{"compound": "hydroxylated monoclinic HfO2(-111) surface (2.3 terminal OH/nm², 2.3 bridging OH/nm²)", "system": "Hf atom (in Br2Hf; bonded to 2 Br, and to 3 O of the surface) of the adsorbed product of the step O-H* + O-HfBr3* → (O)2HfBr2* + HBr (earlier: HfBr4 binds at O-H and loses Br as HBr), coverage 0.76 per nm²", "method": "r²SCAN+rVV10", "remark": "the product may have lower forms", "smallest bonded Hf–Br distance [angstrom]": 2.50, "longest Hf–Br bond length [angstrom]": 2.72, "shortest Hf(adsorbate)–O(surface) bond length [angstrom]": 1.88, "distance from Hf to the farthest surface O atom bonded to it [angstrom]": 2.13, "vertical distance above the highest heavy atom of the adsorbate-free surface [angstrom]": 0.5}